1. PbSi5C4Ge2 (P3m1): MS1 formation enthalpy 0.49 eV/atom
2. Pt2PdAl (P4/mbm): hybrid DFT (HSE06) formation enthalpy -0.82 eV/atom
3. Ca2Au2Ag2SiGe3 (C2): hybrid DFT (HSE06) formation enthalpy -0.37 eV/atom
4. SnW2Se6 (C2/m): DFT (LDA) formation enthalpy -0.40 eV/atom
5. Eu2CdBi2 (Cmc21): hybrid DFT (HSE06) (remark: doubtful: it relaxed to a cell whose proportions differ from the given one's by over 8%) formation enthalpy -0.86 eV/atom
6. TiAuZnGa (Pmmm): hybrid DFT (HSE06) (remark: doubtful: it includes the strain energy of another functional's geometry) formation enthalpy -0.35 eV/atom
7. W2SeS2Te (Cm): SCAN (remark: doubtful: it includes the strain energy of another functional's geometry) formation enthalpy -0.53 eV/atom
8. MgSc2Te4 (R-3m): DFT (LDA) (remark: doubtful: it includes the strain energy of another functional's geometry) formation enthalpy -1.08 eV/atom
9. Lu3C2 (P-3m1): r2SCAN+SOC formation enthalpy -0.56 eV/atom
10. Pb4ZnS3Se2 (I4mm): r2SCAN+SOC (remark: doubtful: it includes the strain energy of another functional's geometry) formation enthalpy -0.53 eV/atom
11. Sn2SSeTe2 (Pm): HSE06+D3(BJ) formation enthalpy -0.28 eV/atom
12. Lu2BrClI4 (Pm): rVV10 formation enthalpy -1.82 eV/atom
13. WHfNbO6 (P312): DFT (PBEsol) formation enthalpy -2.49 eV/atom
14. KNaCa2Cl2Br4 (Amm2): PET-OMat-S (machine-learned potential) formation enthalpy -2.14 eV/atom
15. Ta4Nb2C3 (P3m1): DFT (PBEsol) formation enthalpy -0.63 eV/atom
16. ZrSH2 (R3m): AM05 formation enthalpy -0.91 eV/atom
17. LiIn5 (P4/mmm): DFT (PBEsol) formation enthalpy -0.09 eV/atom
18. ScHf5 (P-62m): DFT (PBEsol) formation enthalpy -0.02 eV/atom
19. ordered Mg0.5Zn0.5Se (P3m1): DFT (LDA) formation enthalpy -0.93 eV/atom
20. HfFe5S6 (P-31m): PET-OMat-S (machine-learned potential) (remark: not the ground state) formation enthalpy -0.46 eV/atom
21. W3Mo5 (Im-3m): hybrid DFT (HSE06) (remark: doubtful: it includes the strain energy of another functional's geometry) formation enthalpy 0.00 eV/atom
22. CsKPdI2Cl2 (P2/m): DFT (PBEsol) formation enthalpy -1.29 eV/atom
23. La3AgN3 (P4/mmm): DFT (PBEsol) formation enthalpy -1.12 eV/atom
24. Zr4Al (I4/m): DFT (PBEsol) formation enthalpy -0.19 eV/atom
25. Mg3SrO4 (Cmmm): optPBE-vdW formation enthalpy -2.78 eV/atom
26. B1 AlAs: RPA@r2SCAN formation enthalpy -0.31 eV/atom [experiment: AlAs (F-43m): formation enthalpy = -116.3 kJ/mol, or -0.6027 eV/atom (298.15 K)]
27. InZrCu4 (F-43m): MACE-MPA-0 (machine-learned potential) formation enthalpy -0.15 eV/atom
28. Pt7Cu (Fm-3m): hybrid DFT (HSE06) (remark: doubtful: it includes the strain energy of another functional's geometry) formation enthalpy -0.12 eV/atom
29. AuSnSb2 (Cmmm): DFT (PBEsol) formation enthalpy -0.05 eV/atom
30. CaHfNbIr2 (I-4m2): DFT (PBEsol) formation enthalpy -0.55 eV/atom
31. In2GaAlP4 (P3m1): DFT (r2SCAN) formation enthalpy -0.46 eV/atom
32. Sc2YAlN4 (P3m1): DFT (r2SCAN) formation enthalpy -1.71 eV/atom